First-principles data

Q: What does r²SCAN+rVV10 give for C13H8Cu2N2O5 (C2/c)?
A: The average Bader volume of N is 13.0 Å3, the average Bader volume of H is 6.3 Å3, the average Bader volume of Cu is 12.5 Å3, the average Bader volume of C is 9.6 Å3 and the average Bader volume of O is 17.3 Å3.

Q: What does DFT-HSE06 give for IrInO4 (P2/c)?
A: The computed bandgap is 0.7 eV.

Task: estimate the r²SCAN shifted to the HSE06 gap result for Al2LiPN4 (I-42m).
Answer: E_onset (direct absorption, α = 1/μm) 5.72 eV, computed absorption onset relative to the band gap 1.34 eV, E_onset (direct absorption, α = 10/μm) 6.11 eV, α_direct at λ = 589 nm 0.00 per μm and ideal solar conversion efficiency of a 0.5 micron thick PV cell without phonon-assisted absorption 0.0 %

Q: What does DFT-r2SCAN give for Sr3Ge2O7 (I4/mmm)?
A: The number of 4s electrons per germanium atom in filled states is 0.6, the occupied Ge 4s band center relative to the valence band maximum is -7.97 eV, the number of 4p electrons per germanium atom in filled states is 0.9, the occupied Ge 4p band center relative to the valence band maximum is -4.82 eV, the number of 2p electrons per oxygen atom in filled states is 5.2 and the occupied O 2p band center relative to the valence band maximum is -2.08 eV.

Q: What does DFT-r2SCAN give for Mg3Ir2In (Cmmm)?
A: The real part of the dielectric function at 633 nm is -8.7 and the ε2 at 633 nm is 15.

Q: What does DFT-r2SCAN give for BaTiS3 (Pnma)?
A: The mean Bader charge on barium atoms is 1.53 e, the mean Bader charge on titanium atoms is 1.88 e and the mean Bader charge on sulfur atoms is -1.14 e.

Q: What does DFT-r2SCAN give for Cu7Mg (Fm-3m)?
A: The imaginary part of the dielectric constant due to interband transitions at 0.5 eV is 32, the imaginary part of the dielectric constant due to interband transitions at 0.75 eV is 13, the imaginary part of the dielectric constant due to interband transitions at 1 eV is 7.1, the imaginary part of the dielectric constant due to interband transitions at 1.25 eV is 4.2, the imaginary part of the dielectric constant due to interband transitions at 1.5 eV is 2.6 and the imaginary part of the dielectric constant due to interband transitions at 2 eV is 5.4.

Q: What does r²SCAN+rVV10 give for C2H18F6N8O2Si (P-1)?
A: The electron effective mass me* at 5° to [01−1] is 0.69 m_e, the electron effective mass me* at 8° to [011] is 0.79 m_e and the effective mass of electrons at an angle of 4° to the crystallographic a axis is 1.1 m_e.

Task: estimate the r²SCAN+rVV10 result for InBiSr2Se5 (Cmc21).
Answer: ∂Eg/∂p 1.7 meV/GPa, computed volume deformation potential of the band gap aV -0.07 eV, computed direct-gap volume deformation potential aV -0.21 eV and bulk modulus of elasticity 43.6 GPa

Task: estimate the DFT-HSE06 result for C10H16O5 (P1).
Answer: computed bandgap 7.1 eV

Q: What does r²SCAN+rVV10 give for Ce4Te3S4 (C2/m)?
A: The ΔEf is -2.0 eV per atom.

Task: estimate the DFT-r2SCAN result for AuNb4C3 (P63/mmc).
Answer: ΔEf -0.6 eV per atom

Task: estimate the DFT-r2SCAN result for Zr6Cu7Zn16 (Fm-3m).
Answer: N(EF) 0.43 per eV per atom

Q: What does DFT-r2SCAN give for Cu4SrSb2 (P42/mnm)?
A: The ΔEf is -0.2 eV per atom.

Q: What does r²SCAN shifted to the HSE06 gap give for Ca2CmSbO6 (Pc)?
A: The E_onset (direct absorption, α = 1/μm) is 5.72 eV, the computed absorption onset relative to the band gap is 0.60 eV, the E_onset (direct absorption, α = 10/μm) is 6.25 eV, the α_direct at λ = 589 nm is 0.00 per μm and the ideal solar conversion efficiency of a 0.5 micron thick PV cell without phonon-assisted absorption is 0.0 %.

Q: What does DFT-r2SCAN give for Ru2Sr2CP2 (C2/m)?
A: The average Bader volume of Sr is 18.2 Å3, the average Bader volume of Ru is 18.1 Å3, the average Bader volume of C is 13.8 Å3 and the average Bader volume of P is 23.3 Å3.